r2SCAN meta-GGA run on H interstitial in amorphous In-Sn-Zn-O (In:Sn:Zn = 4:1:1), charge state -1, H bonded to In (1.72 Å), closest O 2.32 Å away from H (remark: a learned potential made the glass; this method's wavenumbers just missed their lab check) finished: top harmonic frequency among the H vibrations = 1716 1/cm, Bader charge of the hydrogen atom = -0.33 e
r2SCAN meta-GGA run on single H trapped at an O vacancy in amorphous Sn–Zn–O with an Sn:Zn cation ratio of 1:1, total charge +1, H lying 2.60 Å from the closest O and forming bonds of 2.02, 2.14 and 2.25 Å to Sn (remark: a learned potential made the glass; this method's wavenumbers just missed their lab check) finished: top harmonic frequency among the H vibrations = 1123 1/cm, Bader charge of the hydrogen atom = -0.51 e
r2SCAN meta-GGA run on a-In-Ti-O (In:Ti = 5:1) containing an H_i defect, charge state -1, H bonded to two In atoms (1.81 and 2.18 Å), closest O 2.48 Å away from H (remark: a learned potential made the glass; this method's wavenumbers just missed their lab check) finished: top harmonic frequency among the H vibrations = 1533 1/cm, Bader charge of the hydrogen atom = -0.48 e
r2SCAN meta-GGA run on single H trapped at an O vacancy in amorphous In–Hf–O with an In:Hf cation ratio of 5:1, q = -1, d(H–In) = 1.88 Å, d(H–Hf) = 2.42 Å, d_min(H···O) = 2.63 Å (remark: a learned potential made the glass; this method's wavenumbers just missed their lab check) finished: top harmonic frequency among the H vibrations = 1210 1/cm, Bader charge of the hydrogen atom = -0.53 e
r2SCAN meta-GGA run on single H trapped at an O vacancy in amorphous In–W–O with an In:W cation ratio of 5:1, total charge +1, H lying 2.56 Å from the closest O and forming bonds of 1.96, 2.03 and 2.25 Å to In (remark: a learned potential made the glass; this method's wavenumbers just missed their lab check) finished: top harmonic frequency among the H vibrations = 1220 1/cm, Bader charge of the hydrogen atom = -0.49 e